{"compound": "Mg3Si2(100) surface", "space_group": "P43212, tetragonal", "system": "7.8 Å thick film", "method": "HSE06", "remark": "doubtful: it includes the strain energy of another functional's geometry", "γ_surf [J/m²]": 0.69}
{"compound": "Ga2Pd2ScY(11-20) surface", "space_group": "P-3m1, trigonal", "system": "8.8 Å thick film", "method": "WC", "remark": "doubtful: it includes the strain energy of another functional's geometry", "γ_surf [J/m²]": 1.69}
{"compound": "CaF6In(001) surface", "space_group": "Fm-3m, cubic", "system": "12.9 Å thick film", "method": "vdW-DF3-opt1", "remark": "doubtful: it includes the strain energy of another functional's geometry", "γ_surf [J/m²]": 0.33}
{"compound": "Rb2TiCl4Br2", "space_group": "I4/mmm", "system": "(101) surface, 11.7 Å film", "method": "PBEsol", "γ_surf [J/m²]": 0.07}
{"compound": "Br5Cs2ITi(100) surface", "space_group": "I4mm, tetragonal", "system": "7.7 Å thick film", "method": "r2SCAN", "γ_surf [J/m²]": 0.10}
{"compound": "AgCuLa2(110) surface", "space_group": "P4/mmm, tetragonal", "system": "7.9 Å thick film", "method": "r2SCAN+SOC", "γ_surf [J/m²]": 0.86}
{"compound": "CdNa2Se4Si(100) surface", "space_group": "I-4, tetragonal", "system": "6.7 Å thick film", "method": "PET-MAD-S 1.6 (machine-learned potential)", "γ_surf [J/m²]": 0.34}
{"compound": "Ba2GeO2Te2(010) surface", "space_group": "P21/m, monoclinic", "system": "12.8 Å thick film", "method": "PBEsol", "γ_surf [J/m²]": 0.26}
{"compound": "Ba2MgO3(001) surface", "space_group": "C2/c, monoclinic", "system": "6.2 Å thick film", "method": "r2SCAN", "γ_surf [J/m²]": 0.79}
{"compound": "Pt6Ag5", "space_group": "C2/m", "system": "(100) surface, 14.7 Å film", "method": "r2SCAN", "γ_surf [J/m²]": 1.80}
{"compound": "tysonite-type BiF3(0001) surface", "system": "7.2 Å thick film", "method": "HISS", "remark": "doubtful: it includes the strain energy of another functional's geometry", "γ_surf [J/m²]": 0.33}
{"compound": "Cd2Te3Zn(100) surface", "space_group": "C2, monoclinic", "system": "6.7 Å thick film", "method": "PBEsol", "γ_surf [J/m²]": 0.31}